{"compound": "YCo3ZnB", "space_group": "P6/mmm", "method": "r²SCAN", "magnon stiffness [meV Å²]": 581, "exchange stiffness [pJ/m]": 6.9}
{"compound": "Ba2ZrSnO6", "space_group": "Fm-3m, #225", "system": "conduction-band electrons", "method": "HSE06 + spin-orbit coupling", "S at carrier concentration 1e+18 cm⁻³ and T = 600 K [μV/K]": -581, "S at carrier concentration 1e+19 cm⁻³ and T = 600 K [μV/K]": -384, "S at carrier concentration 1e+20 cm⁻³ and T = 600 K [μV/K]": -198, "S at carrier concentration 1e+21 cm⁻³ and T = 600 K [μV/K]": -87}